DFT-HSE06 gives Cu4NiAl (space group No. 123) a heat of formation of -0.03 eV per atom.

BLYP predicts that VAu3 (space group I4/mmm) (remark: not the ground state) has a heat of formation of 0.02 eV per atom.

DFT-HSE06 gives BaGeF (space group No. 166) (remark: doubtful: it includes the strain energy of another functional's geometry) a heat of formation of -2.26 eV per atom.

SevenNet-0 (machine-learned potential) gives Rh3CuAl4 (space group P4/mmm) a heat of formation of -0.90 eV per atom.

DFT-PBEsol predicts that YHfB4 (space group Immm) has a heat of formation of -0.82 eV per atom.

LAK predicts that InSbV2O8 (space group P2) (remark: doubtful: it includes the strain energy of another functional's geometry) has a heat of formation of -2.17 eV per atom.

r²SCAN-L gives OsPdAs (space group F-43m) a heat of formation of 0.15 eV per atom.

rVV10 gives Bi4Mg2SrBa2 (space group No. 12) (remark: doubtful: it includes the strain energy of another functional's geometry) a heat of formation of -0.72 eV per atom.

r²SCAN+rVV10 gives ZnGeSe2 (space group No. 160) a heat of formation of -0.43 eV per atom.

DFT-PBEsol gives Cu2Sb (space group Fm-3m) a heat of formation of 0.18 eV per atom. As measured, Cu2Sb (γ, P4/nmm) has a formation enthalpy of -12.6 kJ/mol.

DFT-HSE06 predicts that NaInF2Cl2 (space group P4/mmm) has a heat of formation of -2.04 eV per atom.

WC predicts that CuNiP (space group F-43m) has a heat of formation of -0.28 eV per atom.

r²SCAN+D3(BJ) gives Sr2ZnAsBi (space group P21/m) (remark: doubtful: it includes the strain energy of another functional's geometry) a heat of formation of -0.99 eV per atom.

DFT-PBEsol gives ZnCaFr2I6 (space group No. 164) a heat of formation of -1.43 eV per atom.

PET-OMAD-S (machine-learned potential) predicts that ZnInMg2Sr (space group No. 107) has a heat of formation of -0.23 eV per atom.

r²SCAN+SOC predicts that Au3Rb2CsBr6 (space group No. 12) has a heat of formation of -1.11 eV per atom.

optB86b-vdW gives Mo6CuAg (space group Pm-3) (remark: doubtful: it includes the strain energy of another functional's geometry) a heat of formation of 0.28 eV per atom.

PBEsol+SOC gives CaMgSn (space group P63mc) (remark: doubtful: it includes the strain energy of another functional's geometry) a heat of formation of -0.56 eV per atom.

DFT-PBEsol predicts that PtIrCe (space group No. 74) has a heat of formation of -0.85 eV per atom.

DFT (LDA) predicts that Ga3Al3InP4Sb3 (space group No. 8) (remark: doubtful: it includes the strain energy of another functional's geometry) has a heat of formation of -0.26 eV per atom.

DFT-PBEsol predicts that ordered Mg0.25Cd0.75S0.5Te0.5 (space group No. 8) has a heat of formation of -0.66 eV per atom.

DFT-PBEsol predicts that Mn2As3P5 (space group P1) has a heat of formation of -0.29 eV per atom.

DFT-r2SCAN gives AlSn3Ca2 (space group No. 8) a heat of formation of -0.43 eV per atom.

HSE06+D3(BJ) predicts that ordered TiPtS1.5Se2.5 (space group No. 6) has a heat of formation of -0.91 eV per atom.